Calculated properties

compound; space group; system; theory; average transverse strain [%]
Hg3Be2S5; R3m; -3% uniaxial strain along [0001]; DFT-r2SCAN; 1.290
Fe5Pt4Ni; P4/mmm, tetragonal; -1.5% uniaxial strain along [001]; DFT-PBEsol; 0.476
MgZn5S3Te3; P3m1, trigonal; +0.75% uniaxial strain along [11-20]; DFT-PBEsol; -0.227
YRu4Si6; I-42m, tetragonal; -3% uniaxial strain along [110]; DFT-r2SCAN; 0.921
CrPt; P4/mmm, tetragonal; -3% uniaxial strain along [001]; DFT-PBEsol; 0.952
CoPtSi; P4/nmm, tetragonal; -1.5% uniaxial strain along [001]; DFT-r2SCAN; 0.600
Al5InP2As4; P3m1, trigonal; +1% uniaxial strain along [1-100]; DFT-HSE06; -0.243
CdPb4S4Se; R3m; +0.75% uniaxial strain along [11-20]; DFT-r2SCAN; -0.252
Zn3STe2; P3m1, trigonal; -0.5% uniaxial strain along [1-100]; DFT-HSE06; 0.147
wurtzite CdSe; -; +1.2% uniaxial strain along [1-100]; DFT-HSE06; -0.414
Mg3Cu2Zn2P4; P-3m1; -1.6% uniaxial strain along [11-20]; DFT-r2SCAN; 0.504
YSc2In2N5; R3m, rhombohedral; +1.5% uniaxial strain along [0001]; DFT-r2SCAN; -0.283
α-Zn3P2; P42/nmc; +2.4% uniaxial strain along [001]; DFT-r2SCAN; -0.690
Pt3Ni4Ge4; P3m1, trigonal; +1.6% uniaxial strain along [0001]; DFT-r2SCAN; -0.491
MgHf3N4; I4/mmm, tetragonal; +0.75% uniaxial strain along [001]; DFT-r2SCAN; -0.125
Ir3Co4; R3m; +1% uniaxial strain along [1-100]; DFT-PBEsol; -0.237
SnGeO3; R-3; +1% uniaxial strain along [11-20]; r2SCAN+rVV10; -0.303
HfCrN; P4/nmm, tetragonal; -1% uniaxial strain along [001]; DFT-r2SCAN; 0.213
δ-Pd2Al3; -; +2% uniaxial strain along [1-100]; DFT-r2SCAN; -0.538
ZrHf4Co; P4/mmm, tetragonal; +1.2% uniaxial strain along [001]; DFT-r2SCAN; -0.431
Fe2Si; P-3m1, trigonal; +1.6% uniaxial strain along [0001]; DFT-PBEsol; -0.361
NbMoSe4; P-3m1, trigonal; -1% uniaxial strain along [11-20]; r2SCAN+D3(BJ); 0.201
WRu2Ni3Al4; P4mm, tetragonal; +2% uniaxial strain along [110]; DFT-r2SCAN; -0.497
CdMoN2; P63mc; -1.5% uniaxial strain along [0001]; DFT-r2SCAN; 0.239